DFT (PBEsol) run on InGaPSb (I212121), neutral P vacancy, 32-atom cell, from the pure elements finished: defect formation energy = 2.40 eV
PBEsol+DMFT run on palladium trifluoride (P321, no. 150) finished: largest lasting moment of a d shell in the paramagnet = 1.088 μB, largest instantaneous moment of a d shell = 1.511 μB
PET-OMAD-S (machine-learned potential) run on Ge2BiSb3Te8 (Cm, no. 8), neutral point defect Sb_i, 42-atom cell, from the pure elements (remark: doubtful: it includes the strain energy of another functional's geometry) finished: defect formation energy = 1.04 eV
hybrid DFT (HSE06) run on (1 0 1)-oriented CoCuSn4 surface (P4/mmm, no. 123), 14.4 Å film finished: density of states within about 0.2 eV of the Fermi level = 0.331 states/eV per atom
PET-MAD-S 1.6 (machine-learned potential) run on (11-20)-oriented Hf2ZrNbN4 surface (P-6m2, no. 187), 7.7 Å film finished: surface energy = 2.75 J/m²
HISS run on (0 1 0)-oriented MgCdZnTe3 surface (Imm2, no. 44), 6.7 Å film finished: calculated smallest direct gap = 2.876 eV
SOGGA run on (1 1 0)-oriented La3GaO surface (C2/m, no. 12), 12.4 Å film finished: work function = 2.41 eV
hybrid DFT (HSE06) run on ScAsO3 (R3m, no. 160) finished: mean electron mass = 0.98 electron masses
DFT (r2SCAN) run on (11-20)-oriented YTlSSe surface (P6_3mc, no. 186), 4.0 Å film finished: electron affinity = 2.69 eV
hybrid DFT (HSE06) run on In2AlP3 (C222, no. 21), neutral point defect Al_In (site 2 of 3), 48-atom cell finished: mean outward shift of the defect site's first shell of neighbours = -0.143 Å, largest shift of a host atom = 0.144 Å
DFT-LDA run on MgCd3Te4 (Pm-3m) finished: energy of formation = -0.39 eV per atom
DFT (PBEsol) run on Ba2Mg4In3Ga (C222, no. 21) finished: lattice constant a = 6.786 Å, lattice constant b = 6.812 Å, lattice constant c = 12.20 Å
OFR2 run on Y2PtPd5 (Pbam), neutral Pt-on-Y antisite, 32-atom cell, from the pure elements (remark: doubtful: it includes the strain energy of another functional's geometry) finished: defect formation energy = 3.59 eV
DFT (r2SCAN) run on Hg3TeSe2 (Cmc2_1, no. 36) finished: energy of formation = -0.22 eV per atom
hybrid DFT (HSE06) run on Zr2Mo3Ge4 (P21/c), (100) surface, 12.8 Å film finished: density of states within about 0.2 eV of the Fermi level = 0.483 states/eV per atom
DFT (PBEsol) run on VSnS4 (P21/c) finished: lattice constant a = 5.857 Å, lattice constant b = 6.182 Å, lattice constant c = 6.211 Å